## K$_4$Ta$_2$Se$_9$ [P$\bar{1}$]
r2SCAN results
ρ: 4.25 g/cc
cohesive energy (E$_{coh}$): 3.88 eV/atom

## Fe3N [C2221]
r2SCAN results
ρ: 7.20 g/cc
ΔE vs. competing phases: 76 meV atom⁻¹
cohesive energy (E$_{coh}$): 4.71 eV/atom
DOS at the Fermi level: 0.44 per eV per atom
experimental value: Fe3N (P6322): density 7.36 g/cm³

## Sr$_3$La$_8$Al$_{16}$Th$_5$O$_{48}$ [I$\bar{4}$2m]
r2SCAN results
magnetic moment: 0.00 μB/atom

## Mg$_3$Ga$_2$Te$_4$O$_{18}$ [R32], (0001)-oriented surface
r2SCAN results
VBM depth below vacuum: 8.07 eV

## HfSiO4 [I41/amd], interstitial F
the study of a defect (r2SCAN, against HSE06's band edges, with one trapped carrier's self-interaction removed) results
defect formation energy E$_f$ (E$_F$ at midgap, most favorable chemical potentials): 2.39 eV
E$_f$(F_i) at E$_F$ = E$_{VBM}$ + E$_g$/2 with μ_F at its elemental value: -0.33 eV

## Ni8Si [I4/mmm]
r2SCAN results
transport spin polarisation P$_t$ (negative for minority spin): 36 %
smallest unscreened plasma frequency for any polarisation direction: 5.38 eV
max. eigenvalue of the ω$_p$ tensor: 5.65 eV
resistivity–MFP product: 7.3 10⁻¹⁶ Ω m²
best-axis ρλ product: 6.6 10⁻¹⁶ Ω m²
worst-axis ρλ product: 7.7 10⁻¹⁶ Ω m²

## Ag$_2$Pd$_7$F$_{18}$ [P2$_1$/c]
r2SCAN+rVV10 results
E$_{form}$: -1.41 eV/atom

## La$_{12}$W$_4$O$_{25}$Cl$_{10}$ [P1]
r2SCAN+rVV10 results
magnetic moment: 0.00 μB/atom

## LiMgNiZn3 [P63mc], (10-10) surface
RPBE results
E$_{ad}$ of H using RPBE: -0.13 eV

## ScTi$_3$Ru$_6$Si$_2$ [Immm], (1 0 0)-oriented surface
r2SCAN results
surface energy per unit area: 2.48 J/m^2

## KInS$_2$ [I4/mcm], (1 1 0)-oriented surface, against: water
HSE06, as a correction to r2SCAN+rVV10 results
remark: about 2.7 eV more on a face of like energy
HSE06 ionization potential: 4.21 eV
electron affinity χ calculated with HSE06: 0.82 eV

## LuAlO$_3$ [Pnma]
HSE06 results
calculated E$_g$^dir: 7.74 eV
calculated E$_g$^SOC: 7.70 eV
ρ: 8.36 g/cc
ΔE vs. competing phases: 15 meV atom⁻¹
experimental value: density 8.34 g/cm³ (perovskite, single crystal)

## Ac$_3$Cu$_4$Si$_4$ [Immm], (1 1 2)-oriented surface
r2SCAN results
work function φ: 3.31 eV

## MgNi$_4$As$_2$ [P4$_2$/mnm]
r2SCAN results
magnetic moment: 0.00 μB/atom

## MgScAlSe$_4$ [Imma]
r2SCAN results
magnetic moment: 0.00 μB/atom

## La2NiGa2 [Cmcm], (010) surface, no spin
r2SCAN results
surface energy per unit area: 0.84 J/m^2

## Zn$_3$GeTe$_5$ [P1]
HSE06 results
calculated bandgap: 1.35 eV

## Ba$_2$TiO$_4$ [I4/mmm]
r2SCAN+rVV10 results
mean specific surface energy of the Wulff polyhedron: 0.86 J/m^2
percentage of total facet area from the dominant form in the equilibrium morphology: 45 %
flatness of the Wulff polyhedron: 1.63
elongation of the crystal's equilibrium form: 1
Wulff shape sphericity Ψ: 0.85
ΔE$_f$ (5 nm particle): -3.235 eV/atom

## BaRh$_5$P$_3$ [P4/nmm]
r2SCAN results
ρ: 7.59 g/cc
ΔE vs. competing phases: 27 meV atom⁻¹
cohesive energy (E$_{coh}$): 5.29 eV/atom
DOS at the Fermi level: 0.34 per eV per atom

## Mg$_2$Si$_3$O$_8$ [C2/m]
r2SCAN results
shear modulus G: 86 GPa
Young's modulus: 226 GPa

## CsBa$_2$Mo$_2$ReO$_{12}$ [C2/c]
r2SCAN results
ρ: 5.01 g/cc
ΔE vs. competing phases: 16 meV atom⁻¹
cohesive energy (E$_{coh}$): 5.71 eV/atom

## Ce$_2$MnN$_3$ [Immm], (1 0 1)-oriented surface
PBEsol results
work function φ: 2.25 eV

## Al$_7$Ta$_{16}$NbO$_{48}$ [Cmmm]
r2SCAN results
calculated bandgap: 0.35 eV

## Tl2Al2W3MoO16 [P3m1]
r2SCAN+rVV10 results
atomic volume: 16.1 Å³/atom

## La2Po3 [R-3m]
r2SCAN results
shear modulus G: 8 GPa
Young's modulus: 21 GPa

## LuCdAsSe [P3m1], neutral vacant Se site, under selenium-rich conditions
r2SCAN+rVV10 results
formation energy E$_f$: 3.82 eV

## Ta$_3$Nb$_2$V$_2$S$_2$ [I4/mmm]
r2SCAN results
E$_{form}$: -0.45 eV/atom

## Fe5GeSi2 [Cmcm]
r2SCAN results
atomic volume: 12.0 Å³/atom

## Ba2Sr2Sn3O10 [Cmce]
r2SCAN+rVV10 results
bulk modulus B: 147 GPa

## Al$_4$GeO$_8$ [F$\bar{4}$3m]
r2SCAN results
bulk modulus B: 167 GPa

## LiSr$_4$BiTe$_3$ [Pmmn], (0 0 1)-oriented surface
r2SCAN+rVV10 results
VBM depth below vacuum: 4.34 eV

## Sc$_2$Cr$_2$GeO$_{11}$ [R$\bar{3}$]
HSE06 results
calculated bandgap: 3.17 eV